crystal & space group & theory & magneto-crystalline anisotropy energy density K$_{MCA}$ [MJ/m³] & magnetocrystalline anisotropy energy [meV per magnetic atom] & μ₀H_a [T] & magnetic hardness parameter √(K/(μ₀M_s²)) & theoretical maximum energy product [kJ/m³] \\
\hline
CrPt6Sn & P4/mmm & r²SCAN + spin-orbit coupling & 4.44 & 3.5 & 37 & 7.73 & 19 \\